Calculated properties

| compound | space group | case | theory | remark | result |
|---|---|---|---|---|---|
| Ba2AgO3 | Immm, No. 71 | Sb-on-Ag substitution, 1 of 5 replaced | HSE | - | substitutional energy -2.6 eV |
| Ca2PN3 | Cmce, No. 64 | (001) surface plane, 16.8-Å-thick slab | AM05 | - | ionization potential (IP) 3.7 eV |
| KNa2P | Fm-3m, No. 225 | (110) surface plane, 10.1-Å-thick slab | LAK | - | calculated band gap Eg 0.6 eV |
| chalcopyrite ZnGeAs2 | I-42d, No. 122 | Re-on-Zn substitution, 1 of 8 replaced | WC | doubtful: it includes the strain energy of another functional's geometry | substitutional energy 2.8 eV |
| ZrTi2Ru3 | P4/mmm, No. 123 | (110) surface plane, 6.6-Å-thick slab | GGA-PBEsol | - | N(E) within ~0.2 eV of EF 0.816 states/eV per atom |
| V3N2 | R-3c | (0001) surface, 9.4 Å film | DFT-LDA | - | vacuum work function 5.4 eV |
| Hf2NiZnN | P4/nmm, No. 129 | - | r²SCAN | - | volume 14 Å3/atom |
| Sn5Te7 | P-3m1, No. 164 | - | rVV10 | - | N(E) within ~0.4 eV of EF 0.599 states/eV per atom |
| HfTe5 | Cmcm, No. 63 | vanadium-on-Hf substitution, 1 of 6 replaced | DFT-LDA | - | net μ_spin per cell 0.980 Bohr magnetons; maximum site-projected spin moment 1.122 Bohr magnetons |
| Ag2ZnSiO4 | Pc, No. 7 | As-on-Si substitution, 1 of 4 replaced | r²SCAN | - | lattice constant a 5.497 Å; b 5.505 Å; length of lattice vector c 8.862 Å; mean distance between the dopant and its 4 nearest neighbours 1.705 Å; volume change per atom 2.580 % |
| MgRuO4 | P2/c, No. 13 | (001) surface plane, 5.0-Å-thick slab | optB86b-vdW | doubtful: it includes the strain energy of another functional's geometry | surface energy 1.2 J/m^2 |
| B2 GdCu | - | (110) surface plane, 7.3-Å-thick slab | HSE | - | magnetic moment 3.9 Bohr magnetons per atom |
| YScInN3 | Pmmn, No. 59 | - | r²SCAN | doubtful | harmonic average of the effective mass of holes over crystal directions 0.587 m₀ |
| Tb2Fe2CSi2 | C2/m, No. 12 | - | r²SCAN | - | volume 15 Å3/atom |
| La8GeTe4S3 | R-3m | neutral La vacancy (next to 3 S and 3 Te), 32-atom cell, from the pure elements | r²SCAN | - | defect formation energy 2.2 eV |
| SrMg2AuGa | I4mm, No. 107 | - | GGA-PBEsol | - | ΔHf -0.5 eV/atom |